First-principles data

compound	space group	method	DOS within ~0.4 eV of E$_{F}$ [states/eV per atom]	polycrystalline shear modulus in the Voigt-Reuss-Hill approximation [GPa]	Hill Young's modulus E$_{H}$ [GPa]	frequency of the highest optical mode at Γ in the computed cell [1/cm]	polarization-averaged intraband plasma energy [eV]	product of resistivity and electron mean free path, averaged over directions [10⁻¹⁶ Ω m²]
cubic Tc$_{3}$Co	#221	PBE	1.059	140.9	364.2	167.0	7.507	5.320